Cr3Si-type Nb3Si
functional: r2SCAN meta-GGA
shear modulus (VRH average): 79.30 GPa
Young's modulus E in the Hill approximation: 208.7 GPa
elastic tensor component C11: 312.8 GPa
elastic tensor component C12: 126.4 GPa
elastic tensor component C44: 71.19 GPa
polycrystalline Poisson's ratio ν (Hill average): 0.316